Calculations on MoTi₄Si₂B in Fmmm with r²SCAN yield a volume of 14.2 Å³ per atom.